{"compound": "the reactant complex of the gas-phase protolysis TiI4 + CH3CH(CH3)OH → Ti(CH3CH(CH3)O)I3 + HI", "system": "singlet", "method": "PBE0-D3(BJ)//ωB97X-D3(BJ)", "remark": "not checked against measurements", "enthalpy at 298 K relative to the separated reactants [kJ/mol]": -49.9}